First-principles data

With SevenNet-l3i5 (machine-learned potential), we obtain for the RhKF6 (11-20) surface (R-3) (7.5 Å film) a γ_surf of 0.09 J m-2.
Calculations on GaIn3AsPSb2 (Amm2) with WC yield a cell volume per atom of 29.1 Å³ per atom.